Compound; Space group; Theory; Remark; Result
Sr₅Si₂N₆; C2/c, No. 15; r2SCAN meta-GGA; -; hole polaron effective mass 3.9 m₀
R-3m Bi2GeTe4(0001) on Fm-3m BaS(100); -; r2SCAN+rVV10 with HSE06 band edges; this method missed its lab check; "valence band offset ΔEv (positive if lower in BaS) 0.27 eV; conduction band offset ΔEc (positive if lower in BaS) -2.68 eV"
Y2CoFeO6; C2/m; r2SCAN+U; -; magnetic moment 0.50 μ_B/atom
CsPuF₃; C2/m, No. 12; r2SCAN shifted to the HSE06 gap; -; photon energy at which the direct absorption coefficient reaches 10 μm⁻¹ 1.25 eV